{"compound": "beta-PtI₂", "method": "HSE06@PBE", "calculated smallest valence-to-conduction band gap at the same k-point [eV]": 1.852}
{"compound": "PbFCl-type BaFCl", "system": "(100) slab, 6.6 Å film", "method": "HSE06@PBE", "calculated smallest valence-to-conduction band gap at the same k-point [eV]": 5.985}
{"compound": "trigonal AlB₂P₂Sb", "space_group": "P3m1", "system": "(11-20) slab, 3.6 Å film", "method": "PBE", "calculated smallest valence-to-conduction band gap at the same k-point [eV]": 1.324}
{"compound": "orthorhombic HfSiO₄", "space_group": "Cmmm", "system": "(010) slab, 13.0 Å film", "method": "HSE06@PBE", "calculated smallest valence-to-conduction band gap at the same k-point [eV]": 3.479}
{"compound": "trigonal YAlN₂", "space_group": "P3m1", "system": "(11-20) slab, 3.4 Å film", "method": "PBEsol", "calculated smallest valence-to-conduction band gap at the same k-point [eV]": 1.745}
{"compound": "orthorhombic Pb₃Sn₂Se₂Te₃", "space_group": "Imm2", "system": "(010) slab, 6.3 Å film", "method": "LDA", "calculated smallest valence-to-conduction band gap at the same k-point [eV]": 0.716}
{"compound": "trigonal CaMg₂Bi₂", "space_group": "P-3m1", "system": "(11-20) slab, 4.8 Å film", "method": "HSE06", "calculated smallest valence-to-conduction band gap at the same k-point [eV]": 1.707}
{"compound": "zinc-blende Sn₀.₅Ge₀.₅", "system": "(110) slab, 6.5 Å film, hydrogen-capped", "method": "PBEsol", "calculated smallest valence-to-conduction band gap at the same k-point [eV]": 1.175}